HSE06 predicts that hexagonal potassium hexafluoromanganate(IV) has a calculated energy gap of 5.7 eV.
r2SCAN gives ZnBeS2 (Pmc21) a calculated energy gap of 3.7 eV.
HSE06 gives NaLi2Cl3 (I4/mmm) a calculated energy gap of 7.2 eV.
r2SCAN gives Sc3Ni2Cu3 (P-62m) a calculated energy gap of 0.0 eV.
r2SCAN predicts that La8Co2Pt3 (C2/m) has a calculated energy gap of 0.0 eV.
HSE06 gives Na2BaCeF8 (I-4m2) a calculated energy gap of 4.7 eV.
HSE06 gives ScGeF7 (P21/m) a calculated energy gap of 7.9 eV.
HSE06 predicts that Y3IrS2 (I4/mmm) has a calculated energy gap of 0.0 eV.
HSE06 gives GaVO3 (P63/mmc) a calculated energy gap of 2.9 eV.
HSE06 predicts that Ca3Al2TiSi3O13F2 (P-1) has a calculated energy gap of 4.9 eV.
HSE06 predicts that Mg2AlVO6 (R3) has a calculated energy gap of 3.5 eV.
HSE06 gives Cs3Ag2PdBr9 (P-3m1) a calculated energy gap of 0.0 eV.